niobium monocarbide [No. 225], F interstitial, F kicks out one C and occupies its site, HF and H2 partial pressures of 1 bar each, neglecting compound formation | RPBE on rescaled r2SCAN geometries (remark: not checked against measurements; the defect's cell may have distorted, which slightly raises its energy) | log₁₀ ceq (dissolved F atoms per host atom, T = 100 °C) -62.9 | log₁₀ ceq (dissolved F atoms per host atom, T = 400 °C) -36.3 | log₁₀ ceq (dissolved F atoms per host atom, T = 800 °C) -23.9